Relaxed structures from a DFT study of randomly placed W atoms on Al sites in Al (Fm-3m); 5.8 per 100 lattice sites

They can include metastable forms, forms that only their symmetry keeps from distorting, and reference structures, such as a clean host or a free molecule. Many lattices were held, and may come from another functional. Learned potentials proposed many of the starting structures, and made any amorphous part.

A periodic cell (196 Al and 12 W atoms), relaxed in PBEsol with the lattice free:
208
Lattice="3.9878 -10.0049 9.9483 3.9834 -8.0005 -11.9328 13.9883 6.0189 0.0034" pbc="T T T"
Al 17.962 -3.974 -9.991
Al 15.918 -1.984 -10.002
Al 6.029 -7.987 -9.927
Al 8.02 -6.036 -9.887
Al 11.937 -5.955 -9.891
Al 13.968 -3.956 -9.943
Al 9.929 -3.943 -9.853
Al 5.974 -9.978 -7.967
Al 17.995 -5.945 -7.973
W 7.955 -4.088 -7.989
Al 15.985 -3.96 -7.967
Al 15.954 0.002 -8.03
Al 10.04 -10.012 -7.856
Al 8.04 -8.072 -7.879
Al 3.97 -7.993 -7.915
Al 11.942 -7.95 -7.86
Al 6.032 -6 -7.932
Al 9.92 -6.019 -7.896
Al 13.967 -5.97 -7.921
Al 11.972 -3.919 -7.93
Al 14.025 -1.929 -7.893
Al 9.91 -3.889 -6.102
Al 8.034 -2.017 -6.139
Al 9.971 -12.022 -5.982
Al 11.995 -9.993 -5.988
Al 14.017 -7.959 -5.982
Al 8.049 -6.032 -6.002
Al 11.874 -5.953 -5.976
Al 16.009 -5.963 -5.961
Al 6.067 -3.988 -6
Al 11.921 -1.956 -5.978
Al 5.964 -11.944 -5.91
Al 7.997 -9.973 -5.918
Al 5.964 -8.004 -5.917
W 10.006 -8.024 -5.925
Al 18.003 -7.959 -5.948
Al 3.992 -5.979 -5.915
Al 17.983 -3.952 -5.894
Al 13.956 -3.914 -5.934
Al 15.987 -1.921 -5.88
Al 13.988 0.025 -5.905
Al 15.971 1.948 -5.915
Al 10.026 -13.948 -3.986
Al 12.021 -11.964 -4.023
Al 15.952 -11.977 -3.984
Al 7.943 -11.949 -3.985
W 5.975 -9.993 -3.973
Al 10.078 -10.013 -4.007
Al 13.971 -10.019 -4
Al 8.018 -8.093 -4.026
Al 4.002 -7.972 -3.97
Al 11.98 -7.985 -4.038
Al 15.962 -8.042 -4.013
Al 6.111 -5.951 -4.013
Al 9.952 -6.031 -4.013
Al 13.943 -6.019 -4.006
Al 18.004 -5.963 -3.95
Al 8.022 -3.953 -3.99
Al 11.913 -3.961 -3.978
Al 15.93 -4.016 -3.974
Al 6.029 -2.062 -3.965
Al 7.992 -0.093 -3.969
Al 17.926 -10.045 -3.934
Al 19.946 -8.057 -3.925
Al 3.982 -4.024 -3.944
Al 9.9 -2.018 -3.931
Al 14.019 -1.919 -3.922
Al 11.874 -0.035 -3.945
W 16.006 0.045 -3.929
Al 13.995 1.973 -3.928
Al 5.976 -8.022 -2.062
Al 8.017 -17.973 -1.975
Al 10.036 -15.936 -1.97
Al 7.988 -13.975 -1.995
Al 15.921 -13.925 -1.971
Al 5.954 -11.965 -2.022
W 17.916 -12.039 -2
Al 7.964 -10.011 -2.019
Al 19.877 -10.048 -1.977
Al 17.92 -7.966 -1.979
Al 8.023 -6.1 -2.022
Al 4.01 -6.016 -2.003
Al 11.97 -6.035 -1.994
Al 15.974 -6.035 -1.984
Al 1.996 -4.03 -1.981
Al 6.028 -4.035 -2.003
Al 9.936 -3.963 -1.998
Al 13.988 -3.983 -1.99
Al 17.972 -3.962 -2.023
Al 3.935 -2.01 -1.996
W 7.922 -2.042 -1.976
Al 12.028 -1.948 -1.984
Al 16.018 -1.933 -1.991
Al 6.03 -0.058 -2.011
Al 9.891 -0.076 -1.962
Al 14.033 0.028 -1.968
Al 11.986 -13.905 -1.949
Al 10.004 -11.985 -1.918
Al 13.893 -11.967 -1.909
Al 12.008 -9.997 -1.927
Al 15.984 -10.033 -1.937
Al 10.004 -8.068 -1.95
Al 14.008 -8.019 -1.931
Al 11.975 1.977 -1.922
Al 13.978 4.009 -1.949
Al 17.907 -10.005 -0.055
Al 7.985 -3.979 -0.058
Al 11.977 -3.947 -0.055
Al 7.979 -16.01 -0.015
Al 10.047 -13.984 0.03
Al 7.93 -12.015 0.004
Al 16.022 -12.03 0.039
Al 5.958 -9.99 0.037
Al 14.027 -9.979 0.029
Al 7.966 -8.049 0.006
W 15.972 -7.996 -0.009
Al 19.958 -8.017 -0.05
Al 3.998 -7.941 -0.024
Al 6.092 -5.982 0.005
Al 9.931 -5.966 0.004
Al 14.015 -6.023 -0.016
Al 17.932 -6.028 -0.019
Al 3.983 -4.018 -0.049
Al 15.975 -3.983 -0.025
Al 6.025 -2.042 -0.022
Al 9.888 -2.038 -0.022
Al 2 -1.944 0.004
Al 14.036 -1.901 -0.027
Al 7.948 -0.057 -0.038
Al 4.037 -0.014 -0.021
Al 11.881 -0.044 0.011
W 16.034 0.049 -0.012
Al 5.978 2.024 -0.006
Al 9.901 1.973 0.005
Al 14.031 1.967 -0.002
Al 11.93 4.04 0.003
W 12.006 -11.946 0.073
Al 10.017 -10.045 0.061
Al 11.934 -7.933 0.052
Al 9.988 -12.079 1.938
W 14.019 -11.925 1.908
Al 12.043 -9.957 1.926
Al 15.932 -9.98 1.931
Al 4.013 -5.962 1.942
Al 2.007 -4.033 1.945
Al 14.025 -3.964 1.913
Al 16 -1.894 1.935
Al 11.972 1.995 1.931
Al 7.918 -14.043 1.983
Al 5.924 -12.044 2.001
Al 7.983 -10.052 2.006
Al 6.006 -7.955 2.017
Al 9.963 -7.976 2.01
Al 17.921 -8.031 1.959
Al 13.999 -7.947 1.956
Al 15.993 -6.049 1.961
Al 11.952 -5.924 1.976
Al 6.058 -3.992 2.025
Al 9.903 -3.963 1.999
Al 17.933 -3.972 1.956
Al 4.025 -2.039 1.988
Al 11.957 -2.002 1.988
Al 6.027 -0.032 1.994
Al 9.916 -0.036 1.999
Al 14.021 0.034 1.952
Al 8.011 -5.958 2.073
Al 7.97 -2.009 2.115
Al 10.051 -10.084 3.941
Al 13.943 -10.042 3.927
Al 16.001 -3.985 3.933
Al 14.005 -1.973 3.947
Al 7.972 -12.073 4
Al 5.955 -10.009 3.964
Al 8.019 -8.072 4.005
Al 3.972 -7.969 3.966
Al 11.987 -7.992 3.994
Al 17.956 -6.051 3.994
Al 6.042 -5.951 4.003
Al 9.962 -5.95 4.027
Al 13.99 -5.975 3.958
Al 3.943 -4.003 4.003
W 8 -3.989 4.038
Al 11.995 -3.979 3.965
Al 9.952 -2.006 4.025
Al 12.005 0.029 3.979
Al 15.968 0.032 4.029
Al 15.928 -8.05 4.069
Al 6.005 -7.968 5.947
Al 8.035 -5.947 5.937
W 10.004 -3.969 5.927
Al 14.019 -3.994 5.911
Al 11.968 -2.028 5.936
Al 5.96 -11.961 5.967
Al 8.014 -10.045 5.962
Al 10.02 -8.055 5.963
Al 13.926 -8.023 6.026
Al 3.97 -5.992 6.012
Al 15.958 -6.003 6.012
Al 11.936 -5.93 5.964
Al 17.969 -3.975 5.985
Al 15.969 -2.019 5.996
Al 8.01 -7.97 7.925
Al 9.961 -5.892 7.944
Al 5.998 -9.955 7.968
Al 3.992 -8.006 7.99
Al 11.927 -7.92 7.978
Al 13.941 -5.949 7.975
Al 15.929 -4.003 8.01

A periodic cell (196 Al and 12 W atoms), relaxed in PBEsol with the lattice free:
208
Lattice="4.0238 -7.9819 -11.9766 -11.9274 4.0586 -7.9817 7.933 12.0024 -4.0499" pbc="T T T"
Al -2.136 4.062 -21.976
Al -0.058 5.994 -21.941
Al -5.936 -1.965 -20.037
Al -4.008 0.017 -19.962
Al -2.091 2.164 -19.944
Al -0.045 4.045 -19.933
W -4.131 4.098 -19.937
Al -2.057 5.961 -19.916
Al 1.94 6.04 -19.928
Al -0.049 8.064 -19.937
Al -6.02 -3.977 -17.953
Al -7.903 -1.969 -18.013
Al -3.988 -1.981 -17.96
Al -1.993 -0.003 -17.986
Al 4.054 2.044 -17.961
Al -4.013 2.118 -18.014
Al -0.074 2.093 -18.005
Al 2.053 4.014 -17.983
Al 6.086 4.02 -18.015
Al -3.993 5.999 -17.983
Al -0.081 5.964 -18.01
Al 4.02 6.056 -18.012
Al -1.995 8.142 -18.014
Al 1.92 8.108 -18.006
W 0.004 10.086 -17.983
Al -1.95 12.024 -17.989
Al 2.025 0.018 -17.941
Al -6.023 0.07 -17.943
W -2.013 4.034 -17.93
Al 0.005 0.1 -16.052
Al 4.165 0.061 -16.056
W 6.085 2.099 -16.079
Al 8.008 4.018 -16.057
Al -2.001 6.039 -16.056
Al 1.954 6.036 -16.067
Al 6.03 6.128 -16.051
Al -0.03 8.064 -16.085
Al 3.964 8.093 -16.065
W 0.021 -3.981 -15.977
Al -1.917 -2.003 -15.998
Al -3.98 0.056 -15.985
Al 2.002 2.045 -16.022
Al -5.999 2.124 -15.973
Al -2.022 2.078 -16.042
Al -0.031 4.026 -16.031
Al 4.11 4.012 -16.036
Al -3.94 4.059 -15.973
Al -5.992 6.023 -15.954
Al -3.978 8.072 -16.033
Al -1.936 10.063 -16.015
Al 1.923 10.08 -16.037
Al -1.912 -5.939 -15.948
Al -4.032 -3.923 -15.929
Al 2.048 -2.029 -15.948
Al -6.028 -1.93 -15.913
Al -7.954 0.075 -15.9
Al 2.073 -4.003 -14.053
Al 0.092 -1.973 -14.051
Al 6.064 0.118 -14.069
Al 4.132 1.978 -14.076
Al 6.043 3.993 -14.065
Al 4.026 6.06 -14.117
Al 1.972 8.029 -14.068
Al 0.021 -5.87 -13.997
Al -1.909 -3.916 -14.02
Al 4.163 -1.957 -14.035
Al -3.919 -1.942 -13.996
Al -1.943 0.03 -14.038
Al 2.125 0.031 -14.048
Al 0.031 2.044 -14.005
Al 7.938 2.011 -13.966
Al -3.943 2.06 -13.977
Al -8.005 2.163 -13.988
Al -1.98 4.044 -13.957
Al 2.085 3.997 -14.049
Al 9.968 4.01 -14.032
Al -3.956 6.048 -13.988
Al 0.002 5.998 -14.032
Al 7.985 6.057 -14.031
Al -1.961 8.028 -14.024
Al -5.992 8.104 -13.99
Al 6.016 8.102 -14.014
Al -3.933 10.037 -14.005
Al 0.001 9.996 -13.96
Al -1.899 12.069 -14.005
Al 7.869 -1.981 -13.886
Al -6 0.068 -13.948
Al -5.95 4.055 -13.927
Al 2.072 -5.971 -12.067
Al 4.079 -4.078 -12.094
Al 2.166 -1.962 -12.118
Al 5.967 -2.018 -12.053
W 4.128 0.031 -12.095
Al 2.125 1.969 -12.072
Al 4.041 4.074 -12.097
Al 2.017 6.036 -12.07
Al 5.985 6.08 -12.067
Al 3.991 8.066 -12.072
Al -3.997 12.051 -12.053
Al 0.102 -3.923 -11.959
Al -1.921 -1.947 -12.015
Al -3.977 0.045 -11.999
Al 0.031 0.031 -12.04
Al -7.958 0.1 -11.981
Al -1.951 2.033 -11.988
Al 5.983 2.026 -11.984
Al -9.873 2.094 -11.978
Al -6.039 2.069 -11.964
Al -3.976 4.035 -11.957
Al 0.049 4.024 -11.989
Al 7.977 4.058 -11.992
Al -1.983 6.032 -11.983
Al 9.98 6.032 -11.99
Al -6.015 6.083 -11.999
Al 0.004 8.022 -11.992
Al -3.999 8.093 -11.995
Al 8.035 8.061 -12.005
Al -6.096 10.085 -12.001
Al -1.966 10.066 -11.989
Al 1.968 10.075 -12.04
Al -0.001 12.109 -12.008
Al -1.973 14.052 -12.039
Al -8.022 4.034 -11.943
Al 4.015 -1.929 -10.075
Al 2.109 -0.006 -10.148
Al 3.992 6.039 -10.083
Al 3.971 10.064 -10.099
Al 2.131 -3.986 -10.011
Al -3.947 -1.928 -10.002
Al 0.136 -1.942 -10.001
Al -1.927 0.038 -9.998
Al 5.918 0.011 -10.029
Al -6.008 0.079 -9.982
Al 3.998 1.949 -10.043
Al -3.923 2.018 -10.013
Al 0.134 1.993 -10.019
Al -5.998 4.007 -10.004
Al -1.916 4.016 -9.984
Al 2.075 4.018 -10.047
Al 5.933 4.009 -10.012
Al -7.951 6.107 -10.018
Al -3.982 6.063 -10.024
Al 0.026 6.055 -9.983
Al 7.901 6.051 -10.011
Al 2.04 8.047 -10.008
Al 5.937 8.037 -10.02
Al -6.011 8.129 -9.992
Al -2.004 8.065 -9.983
Al 0.003 10.025 -9.989
Al -4.051 10.134 -9.99
Al -2.002 12.076 -10.014
Al 1.974 12.056 -10.016
W -7.921 2.05 -9.944
Al -9.92 4.001 -9.939
Al -0.059 14.074 -9.926
Al -3.972 4.016 -8.06
Al -1.928 -1.937 -7.976
Al 2.038 -1.926 -7.966
Al 0.045 0.047 -7.955
Al -3.984 0.067 -8.01
Al -1.948 2.039 -7.973
Al 2.035 1.97 -7.981
Al -5.987 2.061 -7.997
Al -7.985 4.029 -8.024
Al 0.073 4.025 -8.005
Al 3.984 4.02 -7.974
Al -5.982 6.014 -8.015
Al -2.007 6.015 -7.966
Al 5.934 6.03 -7.987
Al 2.049 6.061 -7.987
Al 0.021 8.033 -7.956
Al 4.005 8.035 -7.972
Al 7.994 7.981 -7.998
Al -4.023 8.051 -7.985
Al -2.043 10.048 -7.995
Al 2.056 9.997 -8.003
Al 5.959 10.006 -8.012
Al 0.021 12 -7.986
Al 3.976 11.956 -7.982
Al 3.916 0.024 -7.923
W 4.003 6.004 -6.072
Al 5.949 12.02 -6.067
Al 0.058 -1.949 -5.958
W 1.91 0.021 -5.976
Al 3.896 1.934 -5.951
Al 0.042 2.027 -5.99
Al -5.979 4.01 -5.974
Al 2.038 4.087 -6.047
Al -3.986 5.953 -5.953
Al -0.026 6.014 -5.958
Al 2.068 8.038 -6.014
Al 5.919 7.988 -6.012
Al 7.986 9.942 -6.048
W 4.042 10.03 -6.032
Al -2.021 0.061 -5.949
Al -3.981 2.071 -5.949
Al -2.007 4.005 -5.913
Al 3.918 8.024 -4.12
Al 5.943 9.969 -4.051
Al 0.068 0.026 -3.959
Al 1.977 1.962 -3.992
Al 0.116 3.978 -3.976
Al 3.904 4.037 -4.031
Al 2.069 5.961 -4.019
Al -1.984 2.039 -3.944
W 0.021 1.953 -2.051
W 2.005 3.914 -2.007
Al -0.002 -0.016 -0.066

A periodic cell (196 Al and 12 W atoms), relaxed in PBEsol with the lattice free:
208
Lattice="0.0326 8.0017 12.0212 0.0151 -11.9656 7.9892 15.9184 0.0062 0.0394" pbc="T T T"
Al 7.976 -0.05 0.065
Al 11.961 0.002 0.09
Al 0.06 -2.015 2.017
Al 3.988 -2.005 2.005
Al 7.909 -2.026 2.039
W 12.003 -1.999 2.008
Al 9.994 -0.067 2.009
Al 1.97 0 2.007
Al 5.953 0.048 2.009
Al 13.98 -0.049 2.068
Al 9.935 2.02 3.92
Al 2.019 -5.96 4.031
Al 5.966 -5.981 4.021
Al 13.911 -5.959 4.019
Al 3.99 -3.978 4.004
Al 7.986 -4.006 3.992
Al 11.968 -3.927 4.016
Al 10.003 -2.007 3.97
Al 0.027 -0.109 4.042
Al 3.975 -0.013 4.023
Al 7.956 -0.001 3.96
Al 11.956 -0.037 3.96
Al 1.963 2.043 3.996
Al 5.99 2.045 4.009
Al 13.964 2.039 4.011
Al 15.912 -3.966 4.083
Al 1.975 -2.059 4.102
Al 5.957 -2.022 4.058
Al 13.936 -2.015 4.059
Al 9.976 0.001 5.93
Al 5.977 -7.947 6.029
Al 0.02 -5.987 5.968
Al 4.011 -5.981 6.038
Al 9.965 -3.983 6.006
Al 7.969 -1.977 6.043
Al 1.959 -0.078 5.976
Al 5.957 -0.007 6.029
Al 13.978 -0.025 6.016
Al 0.022 2.04 5.959
Al 3.94 2.023 6.035
Al 8.004 1.976 6
Al 11.95 2.046 5.997
Al 9.875 -7.968 6.052
Al 2.042 -7.929 6.07
Al 13.951 -7.949 6.054
Al 7.957 -5.982 6.061
Al 11.914 -6.01 6.074
Al 1.992 -3.983 6.108
Al 5.996 -4.003 6.101
Al 13.923 -3.95 6.084
Al 4.013 -2.073 6.111
Al 11.905 -1.992 6.087
W 15.882 -2.039 6.107
Al 5.993 3.968 6.1
Al 9.948 3.99 6.061
Al 2.031 -9.882 8.021
Al 5.951 -9.905 8.033
W 7.866 -7.957 8.011
W 4.044 -7.887 8.023
Al 6.021 -5.966 8.023
Al 9.896 -6.049 8.046
W 4.024 -4.113 8.037
Al 2 -2.033 8.022
Al 5.953 -2.013 8.041
Al 0.101 -0.056 7.999
Al 3.91 0.02 7.97
Al 8.015 0.033 8.011
Al 11.935 0.024 8.005
Al 1.957 2.011 8.034
Al 5.994 1.971 8.042
Al 9.912 -9.896 8.071
Al 13.954 -9.942 8.09
Al 11.938 -7.946 8.099
Al 15.903 -7.92 8.058
Al 1.982 -5.989 8.057
Al 13.958 -5.974 8.097
Al 11.945 -3.972 8.097
Al 15.889 -3.957 8.092
Al 8.073 -3.913 8.054
Al 13.965 -1.95 8.098
Al 9.989 -1.917 8.066
Al 9.989 1.98 8.051
Al 14.009 1.977 8.078
Al 3.952 4.021 8.067
Al 8.008 3.984 8.069
Al 11.991 4.01 8.069
Al 15.932 4.051 8.179
Al 2.006 -4.1 9.932
Al 3.924 -2.05 9.918
W 9.9 0.048 9.938
Al 0.051 -9.936 10
Al 3.975 -9.9 9.977
Al 7.95 -9.881 9.968
Al 11.928 -9.881 10.029
Al 5.953 -7.952 9.994
W 9.901 -7.96 9.993
Al 1.999 -7.907 9.979
Al 4.033 -6.001 10.013
Al 7.972 -6.017 9.97
Al 11.872 -6.023 10.023
W 15.913 -5.976 10.046
Al 5.974 -4.003 9.972
Al 9.977 -3.947 10.038
Al 0.111 -1.904 10.035
Al 8.028 -1.944 10.018
W 2.103 0.015 9.977
Al 5.95 -0.017 9.973
Al 0.063 1.908 10.015
Al 3.965 1.981 9.978
Al 8.055 2.01 10.041
Al 5.997 3.991 10.02
Al 1.965 4.116 10.036
Al 4.058 6.023 10.026
Al 7.982 6.018 10.016
Al 11.929 6.066 9.986
Al 14.007 -7.931 10.072
Al 13.968 -3.987 10.076
Al 11.904 -1.845 10.092
Al 13.95 0.004 10.086
Al 11.933 1.874 10.061
Al 10.018 4.052 10.073
Al 13.955 4.078 10.069
W 15.918 6.069 10.094
Al 1.976 -6.013 11.943
Al 0.069 -3.977 11.924
Al 2.054 -1.983 11.936
Al 8.006 0.016 11.943
Al 2.032 2 11.927
W 0.031 -7.966 11.953
Al 8.011 -7.969 12.016
Al 11.869 -7.953 11.959
Al 6.008 -5.983 12.001
Al 9.928 -6.02 11.961
Al 13.967 -6.039 11.98
Al 3.977 -3.999 12.026
Al 8.006 -3.955 11.987
Al 11.936 -4.029 11.963
Al 5.972 -1.972 11.952
Al 13.975 -1.942 12.026
Al 10.034 -1.838 11.98
Al 0.147 0.012 11.964
Al 3.968 -0.003 11.969
Al 10.064 1.897 12.007
Al 6.003 1.961 11.972
Al 13.967 1.978 12.016
Al 0.035 4.048 11.958
Al 3.984 4.005 11.971
Al 8.045 4.008 12.043
Al 11.989 4.096 12.036
Al 1.996 6.023 11.986
Al 5.997 5.973 12.037
Al 3.983 7.973 12.033
Al 4.027 -7.966 12.084
W 12.066 0.006 12.125
Al 10.018 6.02 12.081
Al 13.973 6.046 12.051
Al 15.942 7.979 12.051
Al 1.937 -7.922 13.977
Al 14.033 -7.95 14.026
Al 7.996 -5.968 14.011
Al 11.97 -6.028 13.983
Al 15.935 -6.001 13.962
Al 1.949 -4.007 14.026
Al 10.007 -3.955 14.008
Al 13.992 -4.016 13.968
Al 6.01 -3.938 14.01
Al 3.979 -2.007 14.014
Al 12 -1.994 13.98
Al 0.05 -1.934 13.99
Al 8.022 -1.927 13.965
Al 2.047 0.019 14.045
Al 6.003 0.023 13.978
Al 10.055 0.003 14.013
Al 13.958 0.006 14.039
Al 0.06 1.974 13.966
Al 3.984 2.023 13.957
Al 8.038 1.974 13.974
Al 12.005 1.968 14.007
Al 1.992 4.031 14.023
Al 5.996 3.957 13.988
Al 10.067 4.04 14.031
Al 13.98 4.048 14.023
Al 3.995 -5.969 14.052
Al 14.048 -5.954 16.047
Al 1.938 -5.94 16.034
Al 6.02 -5.946 16.023
Al 9.978 -5.931 16.01
Al 11.998 -3.973 16.014
Al 7.99 -3.911 16.028
Al 5.997 -1.941 16.049
Al 9.982 -1.931 16.035
Al 0.053 0.04 16.021
Al 4.025 0.039 15.968
Al 7.988 0.038 15.999
Al 10.014 2.007 16.013
Al 4 -3.971 16.07
Al 15.947 -3.955 16.108
Al 2.041 -1.952 16.081
Al 13.963 -1.976 16.07
Al 11.981 0.006 16.084
Al 2.017 -3.97 18.034
Al 13.974 -3.971 18.062
Al 6.015 -3.906 18.078
Al 9.976 -3.922 18.052
Al 0.064 -1.917 18.062
Al 4.035 -1.877 18.077
Al 7.976 -1.925 18.117
Al 11.942 -1.903 18.107
